Calculated properties

compound	theory	remark	segregation energy relative to the most stable site in bulk W (negative = favourable) [eV]
B migration along a Σ3 [1-10](112) symmetric tilt boundary of bcc-W	DFT (r2SCAN)	this method missed its lab check	-1.69